Simulation summary

## Sm$_2$Co$_3$Ga$_9$ (Cmcm, #63)
r²SCAN results
N_5d(E$_F$) of Sm in states/(eV·Sm atom): 0.51
N_3d(E$_F$) of Co in states/(eV·Co atom): 0.80
N_4s(E$_F$) of Ga in states/(eV·Ga atom): 0.022
N_4p(E$_F$) of Ga in states/(eV·Ga atom): 0.17

## ScVAl (Imma)
r²SCAN results
nearest-neighbour V–V distance: 2.60 angstrom
minimum V–Al interatomic distance: 2.69 angstrom
minimum Sc–Al interatomic distance: 3.07 angstrom

## La3Al2CrO9 (P-3m1)
r²SCAN+U results
E(VB) − E(VB−1) in the spin channel of the valence-band maximum: 0.02 eV

## BaAl$_4$O$_7$ (Pmn2$_1$, #31)
r²SCAN results
electron effective mass along a: 0.42 m₀
m$_e$*[001]: 0.43 m₀
electron effective mass along the b axis: 0.43 m₀

## ScHfAl$_4$ (F$\bar{4}$3m, #216)
r²SCAN results
incompressibility: 112 GPa

## Au$_4$In$_3$Sn$_3$ (Cm, #8)
r²SCAN results
minimum Au–In interatomic distance: 2.78 angstrom
minimum Au–Sn interatomic distance: 2.79 angstrom

## LaYAuSi$_3$ (Fmmm, #69)
r²SCAN results
remark: metallic, and in good metals electrons carry most of the heat
B/G ratio: 1.59
longitudinal sound velocity: 5.33 km s⁻¹
transverse speed of sound: 3.11 km s⁻¹
mean acoustic wave velocity: 3.45 km s⁻¹
Debye temperature: 372 K
minimum lattice thermal conductivity: 0.84 W/m·K

## K$_5$OsO$_6$ (C2/m, #12)
r²SCAN results
hole mass along the b-axis: 12 m₀
hole mass 12° off [101]: 13 m₀

## InAlF$_6$ (C2/m, #12)
r²SCAN+rVV10 results
In-site V$_{zz}$: 10.3 ×10²¹ V/m²
indium electric field gradient (EFG) asymmetry parameter: 0.70
modulus of the indium nuclear quadrupole coupling e²Qq/h: 193 MHz
highest pure quadrupole resonance frequency of indium: 30.8 MHz
Al-site V$_{zz}$: -0.68 ×10²¹ V/m²
aluminum electric field gradient (EFG) asymmetry parameter: 0.70

## BaEu$_2$ZnO$_5$ (Pnma, #62)
r²SCAN results
hole effective mass along the a axis: 1.4 m₀
hole mass along the b-axis: 2.6 m₀

## InAlSe$_2$ (Cm, #8)
r²SCAN+rVV10 results
atomic volume: 26.6 Å^3/atom

## Ca$_5$GeSi$_2$ (I4/mcm, #140)
r²SCAN results
theoretical bandgap: 0.00 eV